crystal, symmetry, system, method, remark, work function [eV]
ZrCoSi (zirconium cobalt silicide), P4/nmm, "(100) facet, film thickness 9.3 Å", r2SCAN+rVV10, -, 3.95
BaRhPtIn2, P4/nmm, "(100) surface, 4.6 Å film", optB88-vdW, -, 3.02
La₂Ir₂Ni intermetallic, Immm, "(100) facet, film thickness 6.4 Å", DFT-PBEsol, -, 3.14
Ba₂Sr₇ intermetallic, -, "slab model of the (101̄1) surface, approx. thickness: 10 Å, orientation: {811} (parent cubic basis), substitution: Eu for outermost Sr", hybrid DFT (HSE06), doubtful: this k-mesh is coarse for a metal, 2.49
BaSrZn₂Sn₂ intermetallic, P3̄m1, "(112̄0) facet, film thickness 6.9 Å", optPBE-vdW, -, 3.71
Sr₂Pd₄As₃ (strontium palladium arsenide), I4̄m2, "(100) facet, film thickness 4.3 Å", hybrid DFT (HSE06), -, 3.75
VMoAs4, Cm, "(010) surface, 9.8 Å film", optB86b-vdW, -, 4.75
HfMoGe (hafnium molybdenum germanide), Pnma, "(001) facet, film thickness 4.1 Å", r2SCAN+D3(BJ), -, 4.44